Calculated properties

1. hexagonal InGaO3 (P63/mmc), substitutional Te on the Ga site, 12.5% Te: DFT-HSE06 computed gap between filled and empty levels 0.000 eV
2. fergusonite yttrium orthovanadate, substitutional Nb on the Y site, 1 in 4: B3PW91 computed gap between filled and empty levels 2.146 eV, net spin moment of the cell 2 μB, largest spin moment on one atom 0.923 μB
3. monoclinic In3Ga4P5As2 (Cm), neutral interstitial F atom, 42-atom cell: DFT-PBEsol (remark: doubtful: it relaxed to a cell whose proportions differ from the given one's by over 8%) computed gap between filled and empty levels 0.000 eV
4. trigonal ordered ZnS0.25Te0.75 (P3m1), substitutional Ga on the Zn site (site 4 of 4), 1 in 16: DFT-HSE06 computed gap between filled and empty levels 0.000 eV
5. rhombohedral In2Al2BAs5 (R3m), neutral In vacancy defect (site 2 of 2), 40-atom cell: DFT-HSE06 computed gap between filled and empty levels 0.000 eV
6. Cd2GeAs4 (Pnma), Li substituting for Cd, 1 in 8: DFT-HSE06 (remark: doubtful) computed gap between filled and empty levels 0.000 eV
7. scheelite-type zirconium silicate, substitutional Pd on the Zr site, 1 in 4: DD-RSH-CAM computed gap between filled and empty levels 4.009 eV
8. trigonal In4Al2P3As3 (P3m1), substitutional Pb on the Al site (site 1 of 2), 1 in 8: HSEsol computed gap between filled and empty levels 0.000 eV
9. trigonal Ca9Sn3O2 (P-3m1), neutral Ca vacancy defect (14-fold site), 28-atom cell: r2SCAN+D3(BJ)-ATM computed gap between filled and empty levels 0.120 eV
10. rhombohedral Y2CoNiO6 (R-3), neutral Co vacancy defect, 40-atom cell: DFT-HSE06 computed gap between filled and empty levels 0.000 eV, net spin moment of the cell 7 μB, largest spin moment on one atom 1.620 μB
11. tetragonal Cu2HgSnTe4 (I-42m), substitutional Pd on the Cu site, 1 in 8: DFT-PBEsol computed gap between filled and empty levels 0.000 eV
12. trigonal ScNi2B (P3212), substitutional Pd on the Ni site, 1 in 18: r2SCAN+rVV10 computed gap between filled and empty levels 0.000 eV